{"formula": "trigonal Ag2CuSn", "sg": "P3m1", "xc": "LDA", "remark": "doubtful", "density of states within about 0.4 eV of the Fermi level [states/eV per atom]": 0.320}
{"formula": "monoclinic ordered Si1.5Ge0.5C", "sg": "Cm", "case": "at 9 GPa", "xc": "PBEsol", "density of states within about 0.4 eV of the Fermi level [states/eV per atom]": 0.180}
{"formula": "orthorhombic RuCoIrPtSi8", "sg": "Pmm2", "case": "+2.4% isotropic strain within the (001) plane", "xc": "PBE", "density of states within about 0.4 eV of the Fermi level [states/eV per atom]": 0.334}
{"formula": "orthorhombic Hf3WO8", "sg": "Cmmm", "xc": "PBE", "remark": "doubtful", "density of states within about 0.4 eV of the Fermi level [states/eV per atom]": 0.522}